baddeleyite (ZrO2), Si_Zr center, charge +1, spin 1/2, about C1 symmetry, nucleus: Zr with 7 O at 2.04 to 2.30 Å, 3.51 Å from the atom with the most spin | PBEsol on HSE06 geometries (remark: the isotropic part is numerically unsure by about 3 MHz; the isotropic part lacks core polarization) | isotropic ⁹¹Zr hyperfine coupling a 3.82 MHz